SiO2(101) surface (α-cristobalite) bearing 4.9 OH/nm² as single silanols, reaction O-Hf(NEtMe)3* + AcOH → O-Hf(NEtMe)2(OAc)* + HNEtMe (co-reactant's ligand exchange; following O-H* + Hf(NEtMe)4 → O-Hf(NEtMe)3* + HNEtMe; the grafted Hf is bonded to one O and one OH of the surface), periodic surface cell, 1.63 nm² by r2SCAN+rVV10 (remark: other bonds change too) => zero-point energy correction to the reaction energy from the separated reactants to the separated products 0.07 eV
GaN:Te (P63mc, [Te] = 1.2×10²¹ cm⁻³, 2.78% of N sites), non-SOC calculation, ordered array of neutral impurities, host at its undoped r2SCAN lattice constants by DFT (r2SCAN) (remark: not checked against measurements) => EF − EC 1.285 eV